germanium disulfide (space group #43), [001], [010] shear strain component = +3% | DFT (r2SCAN) | static dielectric constant 6.2
RbTlTeSe4 (space group Cm), on the lattice of KTlTeSe4 | DFT (r2SCAN) (remark: without LO-TO splitting) | highest zone-center phonon frequency 258 cm⁻¹
W<sub>3</sub>Mo<sub>2</sub>C<sub>5</sub> (space group #187) | r2SCAN+SOC | density of states within about 0.2 eV of the Fermi level 0.164 states/eV per atom
GeSi<sub>7</sub> (space group #121) | revTPSS | volume 20.2 Å³ per atom
Al5P3BiSb (space group R3m), +3.6% shear strain between [1-100] and [0001] | PET-MAD-S 1.6 (machine-learned potential) | lowest optical phonon at the zone centre (negative if imaginary) 33.64 cm⁻¹
BiOF (space group R-3m) | PBEsol+D3(BJ) | theoretical band gap 2.73 eV [measured: BiOF (P4/nmm): band gap 3.6 eV (direct)]
CaSn2As (space group P4/mmm) | MACE-MPA-0 (machine-learned potential) (remark: without LO-TO splitting) | highest zone-center phonon frequency 148 cm⁻¹
hexagonal lithium phosphide (space group #194) | DFT (r2SCAN) | formation energy -0.82 eV per atom
La<sub>2</sub>AsSe (space group #123) | SevenNet-0 (machine-learned potential) | lowest optical phonon at the zone centre (negative if imaginary) 53.58 cm⁻¹
NiCuAl<sub>2</sub> (space group #119) | HSEsol (remark: without LO-TO splitting) | highest zone-center phonon frequency 406 cm⁻¹
IrSn<sub>2</sub> (space group #225) | DFT (r2SCAN) | formation energy -0.30 eV per atom
InAl<sub>3</sub>Sb<sub>2</sub>As<sub>2</sub> (space group #8) | DFT (PBEsol) | lowest optical phonon at the zone centre (negative if imaginary) 34.98 cm⁻¹
SiGeO<sub>4</sub> (space group #109) | hybrid DFT (HSE06) | theoretical smallest direct gap 5.290 eV
In<sub>3</sub>Al<sub>2</sub>As<sub>3</sub>Sb<sub>2</sub> (space group #160) | DFT (PBEsol) | formation energy -0.16 eV per atom
dihafnium nitride (space group #141) | SevenNet-0 (machine-learned potential) | energy relative to the P-3m1 structure 103.2 meV/atom
TiZr<sub>2</sub>Si<sub>2</sub> (space group #127), in the TiTa<sub>2</sub>Si<sub>2</sub> lattice | DFT (PBEsol) | resistivity at 300 K 30.2 μΩ cm